Computed values

crystal; space group; system; functional; remark; result
L12 trinickel aluminide; -; Rh_Al center, 1 in 8; r²SCAN; -; "density of states within about 0.4 eV of the Fermi level 0.682 states/eV per atom; spin polarisation near the Fermi level -52.50 %; net spin moment of the cell 10.79 μB; largest spin moment on one atom 1.186 μB"
A15 Nb3Al; Pm-3n; Bi substituting for Nb, 1 in 24; OFR2; doubtful: it includes the strain energy of another functional's geometry; substitution energy 0.58 eV
D019 MoCo₃; -; Hf_Mo center, 1 in 6; r2SCAN+rVV10; doubtful: it includes the strain energy of another functional's geometry; substitution energy -0.89 eV
Ga₃B₂NP₄(112̄0) surface; R3m, rhombohedral; 3.4 Å film; HISS+SOC; -; electron affinity 3.46 eV
YAsO(100) surface; Imm2, orthorhombic; 9.8 Å film; r²SCAN; doubtful: the cell's symmetry or starting geometry may have kept it from a lower structure; density of states within about 0.2 eV of the Fermi level 0.378 states/eV per atom
Y₂ScAs₂; P4/mbm, tetragonal; Sb_As center, 1 in 12; LDA; doubtful: it includes the strain energy of another functional's geometry; substitution energy 0.98 eV
1T-PdSe2; P-3m1; sheet, 3 layers; HSE06+D3(BJ); -; density of states within about 0.2 eV of the Fermi level 0.260 states/eV per atom
2H-copper(I) aluminate; -; Fe_Cu center, 1 in 8; r²SCAN; -; "net spin moment of the cell 3 μB; largest spin moment on one atom 2.796 μB"
orthorhombic nickel diselenide(100) surface; -; 4.8 Å film; r2SCAN+rVV10; -; calculated band gap 0.00 eV
Hf₃TiS₄Se₄; Cm, monoclinic; 2D sheet, 1 layer; r2SCAN+rVV10; -; electron affinity 5.47 eV
Ge₂OF₄; Cc, monoclinic; neutral V_F center (site 4 of 4), 28-atom cell; LDA; doubtful: the moment doesn't fit the electron count, so bands are partly filled on this k-mesh; "net spin moment of the cell 0.500 μB; largest spin moment on one atom 0.227 μB"
ScInAl₂N₄; Pmm2, orthorhombic; Zn_Al center (site 1 of 2), 1 in 8; HSE; doubtful: the cells may be in different spin or electronic states, so their differences needn't come from the stated change; "calculated widest gap near the Fermi level 2.230 eV; net spin moment of the cell 0.000 μB; largest spin moment on one atom 0.000 μB"
cobalt phosphosulfide(010) surface; P2₁/c, monoclinic; 10.7 Å film; r²SCAN; -; surface energy 1.55 J/m²
Nb4Ir4Ga2BiSb; I-4; -; GGA-PBEsol; -; volume 18.9 Å³ per atom
La3Y5S8; R-3m; neutral H interstitial, 32-atom cell, from the pure elements; r²SCAN; -; formation energy -0.09 eV
Ba₆Ni₅O₁₅; R32, rhombohedral; Pd_Ni center (site 2 of 3), 1 in 5; optB88-vdW; -; "net spin moment of the cell 2 μB; largest spin moment on one atom 1.480 μB"
YCuSi; P6₃/mmc, hexagonal; neutral Yᵢ center, 24-atom cell, from the pure elements; r2SCAN-L; doubtful: it includes the strain energy of another functional's geometry; formation energy 3.56 eV
Mn3Fe3Co5Si5; R3m; -; GGA-PBEsol; -; formation energy -0.49 eV per atom
Pt₄Ni₅(100) surface; I4/mmm, tetragonal; 11.7 Å film; HSE; doubtful: the cells may be in different spin or electronic states, so their differences needn't come from the stated change; work function 4.47 eV
Mo₄Cr₅; I4/mmm, tetragonal; neutral V_Cr center (8-fold site), 27-atom cell, Mo-rich; GGA-PBEsol; -; formation energy 3.06 eV
MgHg₃ZnTe₅(112̄0) surface; R3m, rhombohedral; 6.8 Å film; MACE-MPA-0+D3(BJ) (machine-learned potential); -; surface energy 0.32 J/m²
PtV₂Te₆; C2/m, monoclinic; 2D sheet, 1 layer; HISS; -; net magnetic moment 0.36 μB per atom
Fe2GeO5; Cmcm; -; PBEsol+DMFT; -; "largest lasting moment of a d shell in the paramagnet 4.722 μB; largest instantaneous moment of a d shell 4.747 μB"
Y₂Ni₂Ga; Immm, orthorhombic; -; r²SCAN; -; density of states within about 0.2 eV of the Fermi level 0.627 states/eV per atom
Pd₁₄ZnAs; Amm2, orthorhombic; -; HSE; -; density of states within about 0.4 eV of the Fermi level 0.701 states/eV per atom
Sn₂BiTaO₆; R3, rhombohedral; Ga_Sn center (site 2 of 2), 1 in 8; r2SCAN+rVV10; -; "lattice constant a 5.530 Å; lattice constant c 19.35 Å; mean distance from the doped site to its 3 nearest neighbours 1.925 Å; change in volume per atom -3.239 %"
Ag₂Zn₂Sn; P4/mbm, tetragonal; -; PET-OMAD-S (machine-learned potential); without LO-TO splitting; highest zone-center phonon frequency 208 cm⁻¹
Ni8Zn3Hg3Ge2; Amm2; -; GGA-PBEsol; -; volume 13.1 Å³ per atom
Au₈Ge; I4/mmm, tetragonal; neutral Ge_Au center (next to 10 Au and 2 Ge), 27-atom cell, Ge-rich; GGA-PBEsol; -; formation energy 0.20 eV
Rh4PtAl5; P4/mmm; (110) surface, 8.3 Å film; PET-OMat-S (machine-learned potential); -; surface energy 1.56 J/m²
ReSeTe; -; neutral Se vacancy (site 1 of 2) in a sheet, 36-atom cell; r2SCAN+D3(BJ); -; ionization potential 4.78 eV
CuAgCdGeTe4; C2; -; PET-MAD-S 1.6+D3(BJ) (machine-learned potential); -; energy of mixing from Cu2CdGeTe4 and Ag2CdGeTe4 in the I-42m structure 0.149 meV/atom